Formula; Case; Theory; Remark; Result
interstitial H near the interface of HfO2 on Ge(001); 0.2 Å into the amorphous HfO2 from interface 1, the upper (001) face of Ge against HfO2, bonded to 1 O at charge +1, bonded to 1 O at charge -1; TASK; "one site in one model; includes a wider rearrangement of the stack; the H stays a proton, with its electrons on the stack's own atoms; not converged with the cell's size; the same calculation in HSE06 missed its lab check"; Et − Ev (+1/-1), Ge 0.61 eV
vacant Ge site near the boundary between SiO₂ and a Ge(001) substrate; 0.8 Å into the Ge from interface 1, at a site bonded to 2 Ge + 2 O; r²SCAN; "one site in one model; one charge is only metastable; a nearby site is lower; a lower state of another sort isn't counted; includes a wider rearrangement of the stack; the carrier is trapped on other atoms nearby; not converged with the cell's size; the same calculation in HSE06 missed its lab check"; Et − Ev (-1/-2), Ge 0.34 eV